Calculated properties

Calculations on Nb substituting for Zr in ZrCu2Ga (P63/mmc) (1 in 8) with r2SCAN yield a lattice constant a of 4.150 Å, a lattice constant c of 8.037 Å, a mean distance from the doped site to its 8 nearest neighbours of 2.686 Å and a change in volume per atom of -0.913 %.

With r2SCAN, we obtain for Sn substituting for As (Sn(As)) in In3GaP2As2 (Fmm2, orthorhombic) (substituted fraction x = 1/8) a lattice constant a of 8.337 Å, a lattice constant b of 8.324 Å, a lattice constant c of 11.96 Å, a mean distance from the doped site to its 4 nearest neighbours of 2.715 Å and a change in volume per atom of 1.494 %.

With r2SCAN+rVV10, we obtain for Mg2NiBr6 (C2/m, monoclinic) a lattice constant a of 14.05 Å, a lattice constant b of 3.760 Å and a lattice constant c of 9.018 Å.

With r2SCAN, we obtain for Cr substituting for Ag (Cr(Ag)) in chalcopyrite AgAlSe2 (I-42d, tetragonal) (substituted fraction x = 1/10) a lattice constant a of 5.992 Å, a lattice constant c of 10.94 Å, a mean distance from the doped site to its 4 nearest neighbours of 2.611 Å and a change in volume per atom of -0.273 %.